Calculated properties

Formula & Space group & System & Functional & Remark & Result \\
\hline
P4Se3 & R-3m & - & optB86b-vdW & - & DOS near EF (about ±0.2 eV) 0.116 states/eV per atom \\
beta-PtO2 & Pnnm & -1.5% uniaxial strain along [001] & r2SCAN & - & average volume per atom 10.7 Å³ per atom \\
cubic Rh7In & Fm-3m, No. 225 & - & PBEsol+SOC & - & DOS near EF (about ±0.2 eV) 1.073 states/eV per atom \\
orthorhombic MgCd3Se2Te2 & Cmm2, No. 35 & - & WC & - & calculated band gap 0.74 eV \\
tetragonal ScTaO4 & I4_1/a, No. 88 & - & PBEsol & - & low-frequency dielectric constant 59.7 \\
rhombohedral Ga2NAs & R3m, No. 160 & under an applied pressure of 3 GPa & PBEsol & - & average volume per atom 16.2 Å³ per atom \\
orthorhombic CoB & Pnma, No. 62 & +3% [001]/[010] shear strain & PBEsol & - & DOS near EF (about ±0.2 eV) 0.200 states/eV per atom; E(ε) − E(0) 4.682 meV per atom; shear stress component 6.609 GPa \\
Al4PAs2Sb & Pmm2 & - & PBEsol & doubtful & direction-averaged optical dielectric constant 9.990; orientation-averaged phonon thermal conductivity at 300 K 27.94 W/m-K; mean phonon thermal conductivity κph at 300 K, excluding phonon-isotope scattering 28.20 W/m-K; isotropically averaged refractive index n(λ → ∞) 3.161 \\
chalcopyrite AgAlSe2 & - & +2% strain along [001], no Poisson relaxation & HSE06 & without LO-TO splitting & ω_max(Γ) 354 cm⁻¹ \\
trigonal CsPtO6I & P312, No. 149 & - & HSE06 & - & calculated direct gap Eg,dir 3.789 eV \\
GeS2 & Fdd2 & +1.6% uniaxial strain along [010] & PBEsol & - & lowest q = 0 optical phonon frequency ν_opt (minus sign if imaginary) 30.62 cm⁻¹ \\
tetragonal Rb2CdZrO4 & I-4, No. 82 & in the K2CdZrO4 lattice & MACE-MPA-0 (machine-learned potential) & doubtful: it relaxed to a cell whose proportions differ from the given one's by over 8% & lowest q = 0 optical phonon frequency ν_opt (minus sign if imaginary) 65.35 cm⁻¹ \\